First-principles data

| formula | space group | case | experimental value | method | result |
|---|---|---|---|---|---|
| Na3As-type sodium antimonide(0001) | - | film thickness 9.5 Å | Na3Sb (P63/mmc): ionisation energy 3.1 eV (film, photoelectric threshold energy, photoemission threshold) | r²SCAN | VBM depth below vacuum 2.9 eV |
| B20 CoSi | P213 | (001) surface, 11.1 Å film | CoSi (P213): work function 4.87 eV (polycrystal) | PBE | electron work function 4.5 eV |